First-principles data

crystal; symmetry; case; method; remark; result
GaIn₃PSb₂As; Pmm2, no. 25; uniaxial strain ε = -2% along [001]; PBE+D3; -; mean atomic volume 30 A^3/atom
CsErSe4; P4/nbm; +1.6% uniaxial strain along [001]; hybrid DFT (HSE06); not the ground state; magnetic moment 0.5 Bohr magnetons per atom
Na₂GeO₃; Cmc2₁, no. 36; biaxially strained by -1.5% in the (001) plane; DFT-PBEsol; -; calculated smallest valence-to-conduction band gap at the same k-point 3.384 eV
Pb2CuTeO6; I4/m; +2% biaxial strain in the (001) plane, other dimensions held; DFT (r2SCAN); doubtful; harmonic average of the effective mass of holes over crystal directions 2.446 m0